Calculated properties

## WHfZr2N4 (C2/m)
SevenNet-l3i5 (machine-learned potential) results
Hill shear modulus: 72.05 GPa
polycrystalline Young's modulus (Hill): 197.6 GPa
Poisson's ratio (Voigt–Reuss–Hill average): 0.371
polycrystalline P-wave velocity: 5.746 km/s
vt (polycrystal): 2.599 km/s
θD from elastic constants: 384.4 K

## CoCu2Ca2O2S2 (I4/mmm), fixed Sr2Cu2CoO2S2 cell
DFT-HSE06 results
net magnetic moment μ: 0.30 μ_B/atom

## uzonite (tetraarsenic pentasulfide)
HSE06+D3 results
theoretical band-gap energy: 2.78 eV

## AlRbS2 (Ama2)
TASK results
median optical transition energy: 9.425 eV